Calculated properties

When Ba2Au4Ge3Sb in P-4m2 is calculated with r²SCAN, the minimum Au–Ge interatomic distance is 2.60 Å, the minimum Au–Sb interatomic distance is 2.79 Å and the minimum Ba–Au interatomic distance is 3.51 Å.
When VRh2Pt in Amm2 is calculated with r²SCAN, the density of states at the Fermi level with spin-orbit coupling is 0.75 per eV per atom and the binding energy per atom relative to free atoms (SOC included) is 5.53 eV/atom.
When B4Ba2Se13 in No. 14 is calculated with r²SCAN, the electron DOS effective mass is 1.3 m_e, the effective density of states in the conduction band at 300 K is 3.6e+19 cm⁻³, the CB1–CB2 separation is 0.06 eV, the hole eff. mass is 3.0 m_e, the valence band DOS mass is 3.4 m_e and the effective DOS N_v (T = 300 K) is 1.6e+20 cm⁻³.
When LaRhGe3 in I4mm is calculated with r²SCAN, the mean atoms-in-molecules (AIM) charge on La is 1.57 e, the mean atoms-in-molecules (AIM) charge on Rh is -0.91 e and the mean atoms-in-molecules (AIM) charge on Ge is -0.22 e.
When AuBr6Tl in No. 2 is calculated with r²SCAN+rVV10 shifted to the HSE06 gap, the long-wavelength index of refraction is 2.41, the electronic contribution to the dielectric constant is 5.80, the optical constant n at 589 nm is 2.94, the Δn(λ → ∞) is 0.805, the Δn at 589 nm is 1.476 and the absorption threshold for vertical transitions at α = 1 μm⁻¹ is 2.23 eV.
When GaSc2Zr in No. 123 is calculated with r²SCAN, the g(E_F) is 0.84 per eV per atom.
When Ba4Bi2O in No. 11 is calculated with r²SCAN shifted to the HSE06 gap with spin–orbit coupling, the index of refraction at 589 nm along a principal axis tilted 50° from a is 3.28, the refractive index along the b axis at 589 nm is 3.40 and the refractive index at 589 nm at 28° to the c axis is 3.32.
When ScAl3C3 in P63/mmc is calculated with r²SCAN, the elastic constant C11 is 395 GPa, the elastic constant C12 is 105 GPa, the elastic constant C13 is 69.1 GPa, the elastic constant C33 is 332 GPa and the elastic constant C44 is 159 GPa.
We ran r²SCAN on FeHf2PtSb2 in No. 122 and found that its elastic constant C11 is 254 GPa, its elastic constant C12 is 106 GPa, its elastic constant C13 is 98.4 GPa, its elastic constant C33 is 261 GPa, its elastic constant C44 is 75.6 GPa and its elastic constant C66 is 72.7 GPa.
When C8H13BaCoNO10 in No. 2 is calculated with r²SCAN+U+rVV10, the effective DOS N_v (T = 300 K) is 1.5e+20 cm⁻³, the separation of the two highest valence bands in the VBM spin channel is 0.05 eV and the depth of the opposite-spin valence-band top below the VBM is 0.46 eV.
We ran r²SCAN on LaSi8Y9 in No. 4 and found that its avg. Bader vol. (La) is 24.6 Å^3, its avg. Bader vol. (Y) is 17.2 Å^3 and its avg. Bader vol. (Si) is 31.1 Å^3.
When SbSe4Ta in No. 12 is calculated with r²SCAN+rVV10, the elastic constant C11 is 41.6 GPa, the elastic constant C12 is 9.2 GPa, the elastic constant C13 is 28.7 GPa, the elastic constant C22 is 104 GPa, the elastic constant C23 is 24.9 GPa and the elastic constant C33 is 87.5 GPa.
When F6InKTl2 in No. 14 is calculated with r²SCAN, the E_above_hull is 0.0 meV atom⁻¹, the cohesive energy (E_coh) is 3.81 eV/atom, the D_calc is 6.00 g/cc and the ΔE_f with SOC is -2.500 eV/atom.
We ran r²SCAN shifted to the HSE06 gap on Ag2CaO4 in No. 57 and found that its calculated onset–gap separation (E_onset − E_gap) is 0.22 eV, its absorption threshold for vertical transitions at α = 10 μm⁻¹ is 2.58 eV, its direct absorption coefficient at 589 nm is 0.00 per μm and its η_max of an ideal 0.5 μm thick solar cell (direct transitions only) is 14.0 %.
We ran r²SCAN on NiPt5 in No. 12 and found that its avg. Bader vol. (Ni) is 10.1 Å^3 and its avg. Bader vol. (Pt) is 15.7 Å^3.
When AlAsRu2 in No. 123 is calculated with r²SCAN, the mean atomic volume is 13 A^3/atom.